| crystal | system | method | remark | result |
|---|---|---|---|---|
| (110) face of silicon in which every outermost atom carries one hydrogen atom | reaction Si-H* + SiMe3(NMe2) → Si-NMe2* + SiHMe3 (SiMe3(NMe2) = (dimethylamino)trimethylsilane), 1.25 nm² cell | optB88-vdW//r2SCAN+rVV10 | r2SCAN+rVV10 missed its lab check on barriers | surface reaction barrier starting from the adsorbed state 2.28 eV; apparent activation energy relative to the separated reactants 1.67 eV |
| amorphous SiO2 with a surface OH concentration of 4.1 × 10¹⁴ cm⁻² | etch step (*O)3Si(OH) + HBr(g) → (*O)3SiBr + H2O(g) (HBr replacing OH), at a site where one Si atom starts bonded to O at 1.59, O at 1.61, O at 1.64, O at 1.65 Å, 1.45 nm² cell | RPBE//r2SCAN+rVV10 | r2SCAN+rVV10 missed its lab check on barriers; a lower path may exist; one patch of a glass that a learned potential made; one site of one small amorphous model; the surface is metastable, as it has a lower form | E(TS) − E(adsorbed state) 1.42 eV; ETS relative to the separated reactants 1.30 eV; reverse barrier from the adsorbed products 0.77 eV; max_(i<j) (Ej − Ei) along the reaction path, including desorption 1.46 eV |
| otherwise clean Si(001)-2×1, with one Ge atom in the nearest like top site that isn't bonded to the site | reaction H* + H* → H2(g) (recombinative desorption) at the two atoms of one dimer (Si-H and Si-H), 2.36 nm² cell | r2SCAN+rVV10 | this method missed its lab check on barriers | activation barrier 2.46 eV; reverse barrier from the adsorbed products 0.46 eV |
| otherwise adsorbate-free GaN(10-10) surface | reaction H* + H* → H2(g) (recombinative desorption) at two bonded surface atoms (Ga-H and N-H), 1.32 nm² cell | HSE06-D3(BJ)//r2SCAN+rVV10 | r2SCAN+rVV10 missed its lab check on barriers | activation barrier 2.53 eV; reverse barrier from the adsorbed products 0.69 eV |
| a-Ta2O5 with an OH site density of 4.7 sites/nm² | reaction O-H* + Hf(MeCp)2Me2 → O-Hf(MeCp)Me2* + MeCpH (Hf(MeCp)2Me2 = dimethylbis(methylcyclopentadienyl)hafnium), 1.27 nm² cell | ωB97M-V//r2SCAN+rVV10 | r2SCAN+rVV10 missed its lab check on barriers; one patch of a glass that a learned potential made; the slab has a lower form | surface reaction barrier starting from the adsorbed state 1.61 eV; apparent activation energy relative to the separated reactants 0.07 eV |
| Mo(110) (clean surface) | reaction SiMe3(NEt2) → SiMe3* + NEt2* (SiMe3(NEt2) = (diethylamino)trimethylsilane), 1.12 nm² cell | RPBE//r2SCAN+rVV10 | r2SCAN+rVV10 missed its lab check on barriers | surface reaction barrier starting from the adsorbed state 1.09 eV; apparent activation energy relative to the separated reactants 2.04 eV |
| stepped 4H-SiC(000-1) surface with bilayer steps, H-terminated except at the reaction site | reaction SiH2(g) → SiH2* (addition to dangling bonds; the Si atom bridges the two sites) at two neighbouring atoms of a step's edge (bare Si and bare Si), 2.62 nm² cell | rev-vdW-DF2//r2SCAN+rVV10 | r2SCAN+rVV10 missed its lab check on barriers; a spin crossing wasn't calculated; the saddle may be that of another motion | barrier height referenced to the adsorbed state 0.03 eV; backward reaction barrier 1.63 eV |
| wurtzite ZnO(0001) with a bridging hydroxyl coverage of 5.6 OH/nm² | reaction O-H* + MoO2Cl2 → O-MoO2Cl* + HCl (first ligand exchange), 1.08 nm² cell | HSE06-D3(BJ)//r2SCAN+rVV10 | r2SCAN+rVV10 missed its lab check on barriers; a higher saddle may lie on the way; a more strongly bound state lies off this path; other bonds change too; the polar slab has an unscreened field | barrier height referenced to the adsorbed state 1.57 eV; ΔE‡_overall, largest rise from any state to a subsequent one, desorption step included 1.61 eV |
| bare (10-10) surface of AlN | etch step CH3Cl(g) → CH3 (on 1 Al and 1 N) + Cl (on 1 Al) (CH3Cl breaking its C-Cl bond), 0.93 nm² cell | r2SCAN+rVV10 | not checked against measurements | E_act (adsorbed reactants → TS) 1.23 eV; ETS (relative to separated reactants) 0.22 eV; ΔE‡_rev 3.02 eV |
| β-Si3N4(0001) surface with 6.0 NH2/nm² and 6.0 NH/nm² | reaction N-H* + SiHCl3 → N-SiCl3* + H2 (first ligand exchange), 1.50 nm² cell | HSE06-D3(BJ)//r2SCAN+rVV10 with a CCSD(T) cluster correction | r2SCAN+rVV10 missed its lab check on barriers | E_act (adsorbed reactants → TS) 1.49 eV; energy of the transition state with respect to the infinitely separated reactants 0.80 eV; reverse barrier from the adsorbed products 2.07 eV; effective activation barrier E_eff (maximum height of any state above any preceding state, desorption included) 1.49 eV |
| clean (111) surface of Ir | reaction MoO2Cl* → MoO2* + Cl* (further dissociation; following MoO2Cl2 → MoO2Cl* + Cl*; the grafted Mo is bonded to three Ir of the surface), 1.02 nm² cell | RPBE//r2SCAN+rVV10 | not checked against measurements | activation barrier 0.68 eV; backward reaction barrier 0.10 eV |
| bare Pt(111) | reaction HfI4 → HfI3* + I*, 1.07 nm² cell | rev-vdW-DF2//r2SCAN+rVV10 | r2SCAN+rVV10 missed its lab check on barriers; its electronic state is in doubt | surface reaction barrier starting from the adsorbed state 0.10 eV; apparent activation energy relative to the separated reactants -3.63 eV |
| GaAs(110) clean surface | reaction PH3(g) → PH2* + H* (dissociative adsorption; PH2 goes to the Ga atom and H to the As atom) at two top atoms that surface each other across a trough (bare Ga and bare As), 1.35 nm² cell | RPBE//r2SCAN+rVV10 | r2SCAN+rVV10 missed its lab check on barriers | barrier height referenced to the adsorbed state 0.66 eV; TS energy vs. separated reactants 0.48 eV; backward reaction barrier 0.17 eV |
| hydrogenated amorphous silicon carbonitride (SiCN:H) with 21% H (modelled as Si46N32C26H28) | reaction Si-N + NH3 → Si-NH2 + H-N of one molecule with one Si-N bond, at one 1.86 Å bond picked as typical, with the attacked Si bonded to 2 N and 2 C, and the leaving N to 3 Si at angles of 117° and 128° to the bond | rev-vdW-DF2 on r2SCAN+rVV10 geometries | barely checked against measurements; the glass is a bond-switching model; other bonds change too; this glass's gap and easiest reactions may be those of defects; probably about 0.2 eV too low, to judge by coupled cluster on molecules; a higher saddle may lie on the way | reaction barrier measured from the molecule's most stable state beside the bond 3.04 eV |
| bare TiN(100) surface | reaction C6H6 → C6H5* + H* (by C-H scission, with the H going to the surface's N), 1.16 nm² cell | optB88-vdW//r2SCAN+rVV10 | r2SCAN+rVV10 missed its lab check on barriers; its electronic state is in doubt | surface reaction barrier starting from the adsorbed state 1.63 eV; apparent activation energy relative to the separated reactants 0.86 eV |
| porous OSG (SiCOH) with CH3/Si = 2/3 (Si27C18O45H54 cell) | reaction Si-O + HCl → Si-Cl + H-O of one molecule with one Si-O bond, at the bond with the lowest transition state found | r2SCAN on r2SCAN+rVV10 geometries | barely checked against measurements; the glass is a bond-switching model; probably about 0.2 eV too low, to judge by coupled cluster on molecules; a higher saddle may lie on the way | reaction barrier measured from the molecule's most stable state beside the bond 1.31 eV |
| non-crystalline silicon oxycarbide containing 9 atom % C but no H (simulation cell Si42C10O64) | reaction Si-C + NH3 → Si-NH2 + H-C of one molecule with one Si-C bond, at one 1.97 Å bond picked as typical, with the attacked Si bonded to 3 O and 1 C, and the leaving C to 4 Si at angles of 100°, 110° and 111° to the bond | r2SCAN on r2SCAN+rVV10 geometries | barely checked against measurements; the glass is a bond-switching model; other bonds change too; probably about 0.2 eV too low, to judge by coupled cluster on molecules; includes the molecule's move from another atom, where it may react more easily | reaction barrier measured from the molecule's most stable state beside the bond 1.91 eV |
| H-covered Ge(111) | reaction GeH3(g) + H* → GeH4(g) (abstraction by a radical) at a surface Ge atom, 1.25 nm² cell | HSE06-D3(BJ)//r2SCAN+rVV10 with a ωB97M-V cluster correction | r2SCAN+rVV10 missed its lab check on barriers | barrier height referenced to the adsorbed state 0.33 eV; TS energy vs. separated reactants 0.09 eV; reverse barrier from the adsorbed products 0.86 eV; ΔE‡_overall, largest rise from any state to a subsequent one, desorption step included 0.33 eV |
| fluorinated α-Al2O3(0001) with 15.3 F/nm² | ligand transfer F* + Si(CH3)4 → CH3* + SiF(CH3)3, which hands CH3 to a top Al atom (originally bonded to 3 O and 3 F), 1.37 nm² cell | RPBE//r2SCAN+rVV10 | r2SCAN+rVV10 missed its lab check on barriers; a surface atom is also pulled from its site | E(TS) − E(adsorbed state) 3.14 eV; ETS relative to the separated reactants 3.30 eV; reverse barrier from the adsorbed products 1.60 eV; max_(i<j) (Ej − Ei) along the reaction path, including desorption 3.30 eV |
| a-TiO2 with an OH site density of 4.1 sites/nm² | reaction HfCp2Me2 → Hf(C5H5)2Me* + Me* (HfCp2Me2 = bis(cyclopentadienyl)dimethylhafnium), 1.46 nm² cell | optB88-vdW//r2SCAN+rVV10 | r2SCAN+rVV10 missed its lab check on barriers; a lower path may exist; one patch of a glass that a learned potential made | surface reaction barrier starting from the adsorbed state 0.65 eV; apparent activation energy relative to the separated reactants -0.60 eV |
| bare amorphous InGaZnO4 | etch step CH3F(g) → CH3 (on 1 O) + F (on 1 In and 1 Zn) (CH3F breaking its C-F bond), 1.16 nm² cell | ωB97M-V//r2SCAN+rVV10 | not checked against measurements; one patch of a glass that a learned potential made | E(TS) − E(adsorbed state) 1.90 eV; ETS relative to the separated reactants 1.08 eV; backward reaction barrier 1.57 eV |
| clean Si(001)-2×1, strained by −3.0% in its plane, with its top layer of P | reaction 2 P (top layer) → P2(g) + a dimer vacancy (desorption of a group V dimer) at the two atoms of one dimer (bare P and bare P), 2.22 nm² cell | r2SCAN+rVV10 | not checked against measurements; for the first to leave a perfect terrace; no saddle was found | activation barrier 6.30 eV |
| Cu(111) (clean surface) | reaction OctSH → SH* + C8H17* (OctSH = 1-octanethiol), 1.48 nm² cell | r2SCAN+rVV10 | this method missed its lab check on barriers | surface reaction barrier starting from the adsorbed state 0.99 eV; apparent activation energy relative to the separated reactants -0.65 eV |
| Ru(0001) (clean surface) | reaction MoCl5 → MoCl5* (between the inhibitors) at a full inhibitor layer of ethanol (bound by EtOH → C2H5O* + ½ H2; 5.7 per nm²), 1.57 nm² cell | optB88-vdW//r2SCAN+rVV10 | not checked against measurements; the adsorbed precursor is ionized, so this holds only at about one per cell; the inhibitors move aside, over an unknown barrier; the top may be a constrained point on the way into the layer | surface reaction barrier starting from the adsorbed state 0.35 eV |